Crystal  Case  Method  Remark  Result
Si(110), with one H on each top Si atom versus methylated amorphous SiO2 (a model of SiOCH), with 2.8 Si-CH3 and 1.4 OH per nm²  initial uptake of tricarbonyl(2,3-dimethylbutadiene)ruthenium with no inhibitor, partial pressure of the precursor: 10 Pa  transition-state theory on ωB97M-V//r²SCAN+rVV10 (no better than guessing on published processes)  r2SCAN+rVV10 missed its lab check on sticking probabilities; first steps on ideal surfaces, not a film's selectivity; one patch of a glass that a learned potential made; the limits are for a further step that takes 1 s or no time; the slab may have a lower form; this approach missed its lab check on selectivity; uptake on SiOCH may be too low  lower bound on log10[r(H:Si(110))/r(SiOCH)] at 250 °C -2.7; lower bound on log10[r(H:Si(110))/r(SiOCH)] at 350 °C -1.9; upper limit of the common logarithm of the uptake rate on H-passivated Si(110) relative to SiOCH at 250 °C -1.1; upper limit of the common logarithm of the uptake rate on H-passivated Si(110) relative to SiOCH at 350 °C 0.8
clean W(110) surface  reaction HfI4 → HfI3* + I* at a full inhibitor layer of aniline (bound by aniline → C6H6N* + ½ H2; 2.7 per nm²), lateral cell area 1.48 nm², under 10 Pa of gas  transition-state theory on r²SCAN+rVV10  not checked against measurements; a higher saddle may lie on the way; the product can fall back, so it assumes a further step that takes 1 s; with estimated vibrations  common logarithm of the net per-site reaction rate in s⁻¹ at 150 °C, competition from other reactions ignored 4.0; common logarithm of the net per-site reaction rate in s⁻¹ at 250 °C, competition from other reactions ignored 1.4; common logarithm of the net per-site reaction rate in s⁻¹ at 350 °C, competition from other reactions ignored -1.1
NH2/H-terminated Si(100)-(2×1) (one of each per dimer, all NH2 on the same side of the dimer row)  reaction [C4H9S]* + MoO2Cl2 → Cl* + [C4H9S]MoO2Cl at a full inhibitor layer of butanethiol (bound by BuSH + NH2* → C4H9S* + NH3; 3.4 per nm²), less one molecule per cell,, lateral cell area 1.18 nm², under 10 Pa of gas  transition-state theory on r²SCAN+rVV10  not checked against measurements; with estimated vibrations  common logarithm of the net per-site reaction rate in s⁻¹ at 250 °C, competition from other reactions ignored -3.3; common logarithm of the net per-site reaction rate in s⁻¹ at 400 °C, competition from other reactions ignored -2.9; common logarithm of the net per-site reaction rate in s⁻¹ at 550 °C, competition from other reactions ignored -2.6
clean Cu(111) surface  reaction Ru(EtCp)2 → C14H17Ru* + H* (by C-H scission; Ru(EtCp)2 = bis(ethylcyclopentadienyl)ruthenium) at a full inhibitor layer of butylphosphonic acid (bound by BuPO3H2 → PC4H10O3* + ½ H2; 5.4 per nm²), less one molecule per cell,, lateral cell area 1.48 nm², under 10 Pa of gas  transition-state theory on r²SCAN+rVV10  not checked against measurements; an unconfirmed saddle; the inhibitors move aside, over an unknown barrier; the reference layer relaxed to a lower form; with estimated vibrations  log10 of the rate constant from the adsorbed state in s⁻¹ at 250 °C -10.5
amorphous HfO2 with 6.7 OH per nm²  reaction O-[C6H15Si]* + Hf(NMe2)4 → O-Hf(NMe2)3* + [C6H15Si]NMe2 (Hf(NMe2)4 = tetrakis(dimethylamido)hafnium) at a full inhibitor layer of butyl(dimethylamino)dimethylsilane (bound by SiMe2(nBu)(NMe2) + H* → SiC6H15* + C2H7N; 2.5 per nm²), less one molecule per cell,, 1.19 nm² cell, gas at 10 Pa  transition-state theory on r²SCAN+rVV10  not checked against measurements; from a constrained structure, not a true saddle; one patch of a glass that a learned potential made; other bonds change too; with estimated vibrations  common logarithm of the net per-site reaction rate in s⁻¹ at 150 °C, competition from other reactions ignored -20.5; common logarithm of the net per-site reaction rate in s⁻¹ at 250 °C, competition from other reactions ignored -17.9; common logarithm of the net per-site reaction rate in s⁻¹ at 350 °C, competition from other reactions ignored -16.1
clean Co(0001) surface  reaction [C4H7O]* + MoO2Cl2 → Cl* + [C4H7O]MoO2Cl* at a full inhibitor layer of butanal (bound by butanal → C4H7O* + ½ H2; 6.1 per nm²), less one molecule per cell,, in-plane cell area 1.47 nm²  r²SCAN+rVV10  not checked against measurements; the reference layer relaxed to a lower form; the top may be a constrained point on the way into the layer  transition-state energy relative to the separated reactants -0.04 eV
amorphous WO3 (OH coverage 4.1 nm⁻²) as native tungsten oxide, functionalized via O-H* + MoOF4 → O-MoOF3* + HF  reaction MoOF3* + H2 → MoHOF2* + HF, lateral cell area 1.46 nm², under 10 Pa of gas  transition-state theory on ωB97M-V//r²SCAN+rVV10  not checked against measurements; one patch of a glass that a learned potential made; the precursor's own reaction is doubtful  common logarithm of the net per-site reaction rate in s⁻¹ at 150 °C, competition from other reactions ignored -15.9; common logarithm of the net per-site reaction rate in s⁻¹ at 250 °C, competition from other reactions ignored -12.4; common logarithm of the net per-site reaction rate in s⁻¹ at 350 °C, competition from other reactions ignored -9.9; common logarithm of the net per-site reaction rate in s⁻¹ at 450 °C, competition from other reactions ignored -8.2
Mo(110), with half a layer of O in threefold hollows (2×1)  reaction RuCp2 → C10H9Ru* + H* (by C-H scission, with the H going to the surface's O; RuCp2 = bis(cyclopentadienyl)ruthenium), 1.12 nm² cell, gas at 10 Pa  transition-state theory on rev-vdW-DF2//r²SCAN+rVV10  this method missed its lab check on sticking probabilities; with estimated vibrations  log10 of the rate constant from the adsorbed state in s⁻¹ at 250 °C 7.5
β-Si3N4(0001) with 6.0 OH and 6.0 NH per nm², carrying the product of Ru(chd)(CO)3 → Ru(chd)(CO)2* + CO  reaction Ru(chd)(CO)2* + H2 → RuH(CO)2(chd·H)* (and then RuC8H10O2 leaves to the gas), in-plane cell area 1.50 nm²  rev-vdW-DF2//r²SCAN+rVV10  not checked against measurements; a higher saddle may lie on the way; a lower path may exist; an unconfirmed saddle; the reference surface relaxed to a lower form; the saddle may be that of another motion; the slab has a lower form  transition-state energy relative to the separated reactants 0.78 eV
a-TiO2 with a surface OH coverage of 4.1 per nm²  TiCl4 adsorbed on a full inhibitor layer of (dimethylamino)trimethylsilane (bound by SiMe3(NMe2) + H* → SiC3H9* + C2H7N; 3.4 per nm²), lateral cell area 1.46 nm², under 10 Pa of gas  transition-state theory on optB88-vdW//r²SCAN+rVV10  not checked against measurements; one patch of a glass that a learned potential made; with estimated vibrations  log10(equilibrium coverage) of the molecularly adsorbed species at 250 °C, as a fraction of sites and with reactions neglected -5.0
bare Ru(0001)  reaction [C3H3N2]* + Ru(tmm)(CO)3 → [C3H3N2]Ru(tmm)(CO)2* + CO (Ru(tmm)(CO)3 = tricarbonyl(trimethylenemethane)ruthenium) at a full inhibitor layer of imidazole (bound by imidazole → C3H3N2* + ½ H2; 4.4 per nm²), less one molecule per cell,, 1.57 nm² cell  rev-vdW-DF2//r²SCAN+rVV10  not checked against measurements; other bonds change too  reaction energy with the products still adsorbed, referenced to the separated reactants -1.70 eV; overall reaction energy, separated reactants to separated products 0.23 eV
hydroxylated (0001) surface of hexagonal La2O3 with 10.0 OH groups per nm²  reaction O-H* + Ru(EtCp)2 → O-Ru(EtCp)* + EtCpH (Ru(EtCp)2 = bis(ethylcyclopentadienyl)ruthenium) at a full inhibitor layer of butanethiol (bound by BuSH + OH* → C4H9S* + H2O; 5.8 per nm²), less one molecule per cell,, in-plane cell area 1.20 nm²  r²SCAN+rVV10  not checked against measurements; from a constrained structure, not a true saddle; the slab has a lower form; the surface has many forms, and lower ones may exist  transition-state energy relative to the separated reactants 6.34 eV; barrier height measured from the adsorbed state 7.14 eV; shift of the transition-state energy by the inhibitor, inhibited less uninhibited surface, each at its best site 5.04 eV